DFT results

According to r2SCAN, Ti5CN4 in R-3m has a bulk modulus of 289 GPa.

At the r2SCAN level, Sr$_{3}$CaMn$_{2}$FeO$_{10}$ in I4mm shows a bulk modulus of 159 GPa.

At the r2SCAN level, CaCdW$_{2}$O$_{8}$ in I$\bar{4}$ shows a bulk modulus of 95 GPa.

At the r2SCAN level, Ca3Zn4Ge4 in Immm shows a bulk modulus of 66 GPa.

At the r2SCAN level, La$_{2}$Y$_{2}$As$_{3}$S in Cmmm shows a bulk modulus of 77 GPa.

According to r2SCAN, Pr$_{2}$Co$_{15}$Ga$_{2}$ in R$\bar{3}$m has a bulk modulus of 150 GPa.

At the r2SCAN+D4 level, GeTe$_{2}$ in P$\bar{3}$m1 shows a bulk modulus of 58 GPa.

According to r2SCAN, Ti$_{5}$Au$_{2}$C$_{3}$ in R$\bar{3}$m has a bulk modulus of 182 GPa.

According to r2SCAN, InZr2Te4 in C2/m has a bulk modulus of 26 GPa.

At the r2SCAN+U level, ZnMnSn$_{2}$O$_{6}$ in R3 shows a bulk modulus of 162 GPa.

According to r2SCAN, PaVO$_{5}$ in Pbcm has a bulk modulus of 157 GPa.

At the r2SCAN level, tetragonal Mg$_{2}$CoH$_{5}$ shows a bulk modulus of 77 GPa.

At the PBEsol level, Ti3ZnO in Pm-3m shows a bulk modulus of 166 GPa.

At the r2SCAN+rVV10 level, Ba$_{5}$Bi$_{3}$ in P6$_{3}$/mcm shows a bulk modulus of 27 GPa.

At the r2SCAN+U level, CdNiF$_{6}$ in R$\bar{3}$ shows a bulk modulus of 38 GPa.

At the r2SCAN level, Ni$_{7}$Cu$_{2}$ in I4/mmm shows a bulk modulus of 205 GPa.

At the r2SCAN level, L12 Fe$_{3}$Ge shows a bulk modulus of 167 GPa.

At the r2SCAN+rVV10 level, PbS$_{3}$ in P2$_{1}$/m shows a bulk modulus of 21 GPa.

According to r2SCAN+U, CrTiSbO$_{6}$ in P4$_{2}$nm has a bulk modulus of 224 GPa.

At the r2SCAN level, Zr$_{3}$Hg in Pm$\bar{3}$n shows a bulk modulus of 110 GPa.

According to r2SCAN+D4, BiSc3Te2 in Immm has a bulk modulus of 67 GPa.

According to r2SCAN+U, YCu3Cr4O12 in Im-3 has a bulk modulus of 235 GPa.

At the r2SCAN level, YNi4Ge2 in P42/mnm shows a bulk modulus of 155 GPa.

At the r2SCAN level, La$_{3}$Mg$_{7}$Tl$_{4}$ in Immm shows a bulk modulus of 46 GPa.